First-principles data

DFT (LDA) gives Sr₂ZrRuO₆ (strontium zirconium ruthenium oxide) in I4/m an electronic DOS in a window of about ±0.4 eV centered on the Fermi energy of 0.331 states/eV per atom, a spin polarization near EF of -42.43 % and a maximum spin magnetic moment on a single atom of 1.310 μ_B.

DFT (LDA) predicts that substitutional iodine on the tellurium site (I_Te) in ordered SnSSe₀.₅Te₀.₅ in P3m1 (+1% biaxial strain in the (0001) plane (indexed on the ordered cell), 1 in 4) has an electronic DOS in a window of about ±0.4 eV centered on the Fermi energy of 0.252 states/eV per atom.

DFT (LDA) predicts that substitutional silver on the cadmium site (Ag_Cd) in Cd-Al compound Cd₂Al₅ in I4/mmm (1-in-10 replacement) has an electronic DOS in a window of about ±0.4 eV centered on the Fermi energy of 0.377 states/eV per atom.

DFT-PBE gives MoCr₃O₈ (molybdenum chromium oxide) in Pm an electronic DOS in a window of about ±0.4 eV centered on the Fermi energy of 0.371 states/eV per atom, a spin polarization near EF of 68.82 % and a maximum spin magnetic moment on a single atom of 2.058 μ_B.

DFT-PBEsol gives the La-Ir compound LaIr₂ in Fd3̄m (remark: doubtful: the average over energy may be far from the value at the Fermi level itself, and can even change the other way) an electronic DOS in a window of about ±0.4 eV centered on the Fermi energy of 0.681 states/eV per atom.

PBE+D3 gives a neutral selenium vacancy (V_Se) (site 1 of 3) in a sheet of ordered GeS₀.₅Se₁.₅ (supercell of 36 atoms) an electronic DOS in a window of about ±0.4 eV centered on the Fermi energy of 0.211 states/eV per atom.

WC predicts that substitutional platinum on the palladium site (Pt_Pd) (site 4 of 4) in Ba₂Pd₇Hg₃O₁₄ (barium palladium mercury oxide) in C2/m (1-in-7 replacement) has an electronic DOS in a window of about ±0.4 eV centered on the Fermi energy of 0.211 states/eV per atom.

DFT-PBE predicts that substitutional sodium on the hafnium site (Na_Hf) (next to 6 Hf, 2 Nb and 4 Sc) in Sc-Hf-Nb compound ScHf₂Nb in Pmm2 (25% Na doping) has an electronic DOS in a window of about ±0.4 eV centered on the Fermi energy of 1.045 states/eV per atom.

DFT-PBE predicts that a neutral single vacancy (V_Re) (site 2 of 2) in Re in P6₃/mmc (supercell of 36 atoms) has an electronic DOS in a window of about ±0.4 eV centered on the Fermi energy of 0.804 states/eV per atom.

DFT-PBE gives substitutional palladium on the ruthenium site (Pd_Ru) in Ru-Ir-Ag compound Ru₂IrAg in Pmmm (12.5% Pd doping) an electronic DOS in a window of about ±0.4 eV centered on the Fermi energy of 1.138 states/eV per atom.

r2SCAN+rVV10 gives WTaGe2Si2 in F222 an electronic DOS in a window of about ±0.4 eV centered on the Fermi energy of 0.341 states/eV per atom.

DFT-r2SCAN predicts that substitutional tungsten on the niobium site (W_Nb) (next to 6 N) in TaNb₂CN₂ in P3m1 (1-in-8 replacement) has an electronic DOS in a window of about ±0.4 eV centered on the Fermi energy of 0.294 states/eV per atom.

DFT-r2SCAN predicts that the (11-20) surface of SrPtAs in P63/mmc (4.3 Å film) (remark: doubtful) has an electronic DOS in a window of about ±0.4 eV centered on the Fermi energy of 0.558 states/eV per atom.

DFT-PBEsol gives the Ag-Rh compound AgRh₃ in Pm3̄m (remark: doubtful) an electronic DOS in a window of about ±0.4 eV centered on the Fermi energy of 1.611 states/eV per atom.

TPSS gives substitutional silver on the copper site (Ag_Cu) in Al-Cu compound Al₂Cu in P3̄m1 (1-in-9 replacement) (remark: doubtful) an electronic DOS in a window of about ±0.4 eV centered on the Fermi energy of 0.259 states/eV per atom.

DFT-PBE predicts that TiMoAl6 in P4/mmm (under -1.2% of biaxial strain in the (001) plane) has an electronic DOS in a window of about ±0.4 eV centered on the Fermi energy of 0.333 states/eV per atom.